Calculated properties

[PET-MAD-S 1.6 (machine-learned potential)] orthorhombic BeZn2SSe2 [Imm2, #44]: average volume per atom = 19.7 A^3/atom
[Hartree-Fock] tetragonal In4AsPSb2 [I-4, #82], -1% uniaxial deformation along [001]: average volume per atom = 31.8 A^3/atom
[vdW-DF2] monoclinic Lu4Te3S3 [Pm, #6]: average volume per atom = 31.4 A^3/atom
[PET-OMAD-S (machine-learned potential)] pyrite-type MgSe2 [Pa-3, #205]: average volume per atom = 22.1 A^3/atom